Computed values

compound	symmetry	case	functional	remark	result
SrInGaSnO6	R3	-	MACE-MPA-0 (machine-learned potential)	without LO-TO splitting	ω$_{max}$(Γ) 609 cm-1
wolframite-type NiWO$_{4}$	-	ε$_{biax}$ = +0.75% in the (010) plane	SCAN+rVV10	not the ground state	net magnetic moment μ 0.3 μB/atom